| Compound | Symmetry | Method | Remark | Po₂As₂Se–Po₂Bi₂Se mixing energy (R3̄m endmembers as reference) [meV per atom] |
|---|---|---|---|---|
| Po₆Bi₂As₄Se₃ | C2/m | HSE06+D3(BJ) | doubtful: it includes the strain energy of another functional's geometry | 24.79 |